α-Al₂O₃, defect pair of N on the O site and Zr on the Al site, most stable configuration of each charge state by HSE06 (remark: its two charges lie on unlike sites or axes; not checked against measurements) → transition level above valence band (0/-1) 6.92 eV, pressure coefficient of the transition level's height above the valence band (0/-1) 18 meV/GPa, pressure coefficient of the transition level's depth below the conduction band (0/-1) 33 meV/GPa
clean Mo(110) surface, band of the symmetric Mo-F stretch of F bonded to three Mo (2 modes per cell) at the reacting site after the step WF5* → WF4* + F* (earlier: WF6 dissociates at its bond to F), 1.1 nm² surface cell by r2SCAN+rVV10 (remark: such values missed their lab check in r2SCAN+rVV10; other bonds also changed, which the equation doesn't show; the product may have lower forms) → harmonic wavenumber (intensity-weighted mean) 412 cm-1
Ga1 N1, defect pair of In on the Ga site and a N-site vacancy, charge 0, spin 1/2, about Cs symmetry, nucleus: N with 4 Ga at 1.94 to 1.96 Å, 1.95 Å from the atom with the most spin, mean of 2 alike by r2SCAN on HSE06 geometries → quadrupole coupling eQVzz/h of ¹⁴N 0.35 MHz, net spin on the atom (in its Voronoi cell) 0.023 electrons
amorphous indium-gallium oxide (1:1 In:Ga), O atom (bonded to 1 In and 2 Ga at 1.84 to 2.18 Å) (the lower in coupling of 2 such), melt-quench model no. 7, without defects by r2SCAN (remark: such values missed their lab check; a learned potential made the glass) → quadrupole coupling C_Q of ¹⁷O 4.70 MHz, field-gradient asymmetry η 0.77
amorphous Ga2O3, O atom (neighbours Ga at 1.87 Å (which has 4 O), Ga at 1.91 Å (4 O), Ga at 1.92 Å (3 O); 3.22 Å from the defect) at an O vacancy (charge 0; the missing O was bonded to 3 Ga; nearest metals Ga at 1.4 Å, Ga at 1.7 Å, Ga at 2.5 Å, Ga at 3.3 Å and Ga at 3.4 Å), 1 eV broadening, energy scale calibrated to ZnO's measured peak by r2SCAN with half a core hole (remark: not checked against measurements; a learned potential made the glass) → peak cross-section of the O K-edge absorption (1st of 3 peaks) 0.81 Mb, peak cross-section of the O K-edge absorption (2nd of 3 peaks) 1.48 Mb, peak cross-section of the O K-edge absorption (3rd of 3 peaks) 0.44 Mb
fluorinated anatase TiO2(101), with 5.2 terminal F and 5.2 bridging F per nm², after replacing 3.4 O per nm² by 2 F each, 1.16 nm² cell by r2SCAN+rVV10 (remark: a rebuilt layer, which a real surface needn't reach) → mean Bader charge (added F bonded to 1 Ti) -0.57 e, mean F-Ti bond length (added F bonded to 1 Ti) 1.743 Å
zinc-blende GaP (space group F-43m), O on P's site next to Si on Ga's site, charge -1, spin 1/2, about C1 symmetry, nucleus: Ga with 3 P at 2.42 to 2.57 Å and 1 Ga at 2.81 Å, 2.81 Å from the atom with the most spin by PBEsol on HSE06 geometries (remark: this charge is never the stable one) → net spin on the atom (in its Voronoi cell) 0.129 electrons
diffusion of the pair of substitutional Cl and a vacancy on Ru sites along the Σ5 (310)[001] symmetric tilt grain boundary in CsCl-type RuAl by r2SCAN (remark: not checked against measurements) → migration barrier (along [001]) 1.63 eV